Simulation summary

an O vacancy near the interface of HfO2/SiO2 on Si(001) (model 2) (1.6 Å into the amorphous SiO2 from interface 3, the second interface of SiO2 with HfO2, at a site bonded to 1 Hf + 2 Si) was studied in TASK (remark: one site in one model; one charge is only metastable; the defect moves or rebonds away from this site; not converged with the cell's size; the same calculation in HSE06 missed its lab check), where its +2/+1 trap level above the silicon valence band edge equals 1.22 eV and its +2/0 trap level above the silicon valence band edge equals -0.49 eV.